Computed values

- β-Si3N4(0001) with 6.0 F and 6.0 NH per nm², C atom (in C4H12HfO4; bonded to 3 H and O; C-O 1.45 Å) of reacted Hf(OMe)4 (turned into C4H12FHfO4 (with F from the slab, on Si)), adsorption density 0.67 nm⁻²: HSE06 ΔSCF on r2SCAN+rVV10 geometries (remark: not checked against measurements; other products may be lower) C 1s XPS chemical shift from C bound to 3 H and one O in gas-phase hafnium(IV) methoxide -0.01 eV
- bare Si(100) p(2×2) surface with tilted dimers, C atom (bonded to 3 H and N; one of 8 alike) of intact adsorbed Sn(NMe2)4, adsorption density 0.85 nm⁻²: r2SCAN ΔSCF on r2SCAN+rVV10 geometries (remark: not checked against measurements; at best metastable, as a reacted form is lower) ΔBE(C 1s) relative to C bound to 3 H and N in TDMASn vapor -0.72 eV, C 1s core-electron binding-energy shift excluding final-state relaxation, relative to C coordinated by 3 H and N in gas-phase Sn(NMe₂)₄ 1.25 eV, final-state (screening) part of the C 1s shift (relative to C bonded to 3 H and N in gaseous Sn(NMe2)4) -1.97 eV
- Ir(111)-(2×2) with 0.25 ML of O in fcc sites, C atom (bonded to 3 H and C) of intact adsorbed (1,3-cyclohexadiene)(methylcyclopentadienyl)iridium, adsorption density 0.98 nm⁻²: RPBE ΔSCF on r2SCAN+rVV10 geometries (remark: not checked against measurements; the hole is probably overscreened in this small cell) core-level C 1s binding-energy shift (relative to C bonded to 3 H and C in gaseous Ir(MeCp)(chd), after adding the adsorbate-free surface's work function) 0.96 eV
- amorphous HfO₂ surface with OH at an areal density of 6.7 nm⁻², C atom (bonded to 2 H and 2 C; 0.3 Å above the adsorbate-free surface's top heavy atom) of intact adsorbed BuSH, adsorption density 0.84 nm⁻²: HSE06 ΔSCF on r2SCAN+rVV10 geometries (remark: not checked against measurements; one small patch, and a learned potential made the glass) core-level C 1s binding-energy shift (relative to C bonded to 2 H and 2 C in gaseous BuSH, 1.52 and 1.53 Å from its heavy neighbours) -0.89 eV
- α-quartz SiO2 in P3221, C on Si's site next to interstitial Li, charge +1, atom: C with 4 O at 1.37 to 1.43 Å, part of the defect: r2SCAN ΔSCF (remark: such values missed their lab check) C 1s core-level shift with respect to C_Si in the 0 charge state 1.16 eV, C 1s initial-state CLS vs. C_Si (q = 0) 1.22 eV, core-hole screening contribution to the C 1s binding-energy shift with respect to substitutional C_Si with charge 0 -0.06 eV
- Ru(0001), with a full layer of H in fcc hollows, C atom (in C7H20NSi, which has no bond to the surface; bonded to 2 H, C and N; one of 2 alike) of reacted SiMe3(NEt2) (turned into C7H20NSi (with H from the slab, with no bond to the surface)), coverage 0.99 per nm²: r2SCAN ΔSCF on r2SCAN+rVV10 geometries (remark: not checked against measurements; other products may be lower; the hole is probably overscreened in this small cell) core-level C 1s binding-energy shift (relative to C bonded to 2 H, N and C in gaseous SiMe3(NEt2), after adding the adsorbate-free surface's work function) 0.84 eV, final-state (screening) part of the C 1s shift (relative to C bonded to 2 H, N and C in gaseous SiMe3(NEt2), after adding the adsorbate-free surface's work function) -1.87 eV
- bare Ge(100), with buckled dimers (p(2×2)), C atom (bonded to 2 H, O and C) of intact adsorbed EtOH, coverage 0.78 per nm²: r2SCAN ΔSCF on r2SCAN+rVV10 geometries (remark: not checked against measurements; less sure, as electrons probably drifted into a level that the hole pulls down) core-level C 1s binding-energy shift (relative to C bonded to 2 H, O and C in gaseous EtOH) -0.56 eV, final-state (screening) part of the C 1s shift (relative to C bonded to 2 H, O and C in gaseous EtOH) -2.14 eV
- bare Rh(111), C atom (in CH3Ga; bonded to 3 H and Ga) of reacted GaMe3 (split into CH3Ga (on Rh) and 2 × CH3 (on Rh)), coverage 1.01 per nm²: RPBE ΔSCF on r2SCAN+rVV10 geometries (remark: not checked against measurements; other products may be lower) C 1s XPS chemical shift vs. gas-phase Ga(CH3)3 (C bonded to 3 H and Ga) after adding the surface's pre-adsorption work function -0.74 eV